formula & space group & case & method & remark & result \\
\hline
Al$_{3}$Ni$_{2}$ & P$\bar{3}$m1, trigonal & V_Ni–S complex, nearest neighbors of S: 7 Al & r²SCAN & - & Bader charge of S -1.89 e; Bader volume of S 23.5 Å³ \\
clean m-HfO$_{2}$($\bar{1}$11) & - & S atom (in CH3S; bonded to C, and to 2 Hf of the surface; accepting an H bond from O) of reacted MeSH (split into CH3S (on Hf) and H (on O)), coverage = 0.76/nm2 & r2SCAN on r2SCAN+rVV10 geometries & other products may be lower & Bader charge of S (ground state) -0.61 e; Bader charge of S (with the core hole, counting its charge) -0.34 e; adsorbate's gain of Bader electrons with the core hole (which overstates the charge transfer) 0.32 \\
additional S atom in a-Ta$_{2}$N & - & one cell, lowest-energy site, Ta neighbor distances 2.57, 2.57, 2.58, 2.62, 2.66, 2.66 Å & r²SCAN & a most stable site has a host atom moved to another place, and a lower one may have been missed; a learned potential made the glass & Bader charge of S -1.30 e; rough partial volume of S 11.1 Å³; largest displacement of a host atom (one of Ta) 2.89 Å \\
bare Ge(100), with buckled dimers (p(2×2)) & - & S atom (bonded to H and C, and to Ge of the surface) of intact adsorbed MeSH, coverage 0.78 per nm² & r2SCAN on r2SCAN+rVV10 geometries & less sure, as electrons probably drifted into a level that the hole pulls down & Bader charge of S (with the core hole, counting its charge) -0.09 e; adsorbate's gain of Bader electrons with the core hole (which overstates the charge transfer) 0.47 \\
zinc-blende ZnS(110) at 1 ML H$_{2}$S (one per top Zn), a third of it split into SH and H & - & surface S atom (bonded to H and Zn; accepting an H bond from N, donating an H bond to S; 0.3 Å above the adsorbate-free surface's top heavy atom) beside reacted HNMe2 (turned into C2H8N (with H from the slab, with no bond to the surface)), coverage = 0.82/nm2 & r2SCAN on r2SCAN+rVV10 geometries & the surface is metastable, as it has a lower form; other products may be lower & Bader charge of S (ground state) -0.56 e; Bader charge of S (with the core hole, counting its charge) -0.34 e \\